Ta4ScV7 (Cmm2), near configuration by DFT-HSE06 (remark: doubtful: it includes the strain energy of another functional's geometry) -> interaction energy of the pair (negative for attraction) -0.421 eV
Cd9Al2Zn13O24 (P3), well-separated dopants by PET-OMat-S (machine-learned potential) (remark: doubtful: the cells may differ in a second way, such as a distortion that only some of them made, so their differences needn't come from the stated change) -> interaction energy of the pair (negative for attraction) 0.731 eV
Pb4O7Br (C2/m), well-separated dopants by r2SCAN+D3(BJ) (remark: doubtful: it includes the strain energy of another functional's geometry) -> interaction energy of the pair (negative for attraction) -0.155 eV
Sr3Ag3Zn7Ga (P1), near configuration by DFT-r2SCAN (remark: doubtful: the reference from which the result counts may be unsound) -> interaction energy of the pair (negative for attraction) 0.038 eV